[MACE-MPA-0 (machine-learned potential)] Mg₂HgCdSe₄ in P3m1, No. 156: lowest q = 0 optical phonon frequency ν_opt (minus sign if imaginary) = 26.31 1/cm
[MACE-MPA-0 (machine-learned potential)] Ta₃Cu₄ in I4/mmm, No. 139: lowest q = 0 optical phonon frequency ν_opt (minus sign if imaginary) = 51.47 1/cm
[PBEsol] PtAuF₄ in C2/m, No. 12: lowest q = 0 optical phonon frequency ν_opt (minus sign if imaginary) = -50.55 1/cm
[PET-OMAD-S (machine-learned potential)] Cu₉In₄ in P4̄3m, No. 215: lowest q = 0 optical phonon frequency ν_opt (minus sign if imaginary) = 15.96 1/cm
[MACE-MPA-0 (machine-learned potential)] V₂Ru₃ in I4/mmm, No. 139: lowest q = 0 optical phonon frequency ν_opt (minus sign if imaginary) = 43.37 1/cm
[PBEsol] TaCoSi in R3̄m, No. 166: lowest q = 0 optical phonon frequency ν_opt (minus sign if imaginary) = 142.6 1/cm
[PET-OMat-S (machine-learned potential)] Co2AgSn4 in R-3m: lowest q = 0 optical phonon frequency ν_opt (minus sign if imaginary) = 65.26 1/cm
[MACE-MPA-0 (machine-learned potential)] V₅Ni in P6₃/mmc, No. 194: lowest q = 0 optical phonon frequency ν_opt (minus sign if imaginary) = 78.32 1/cm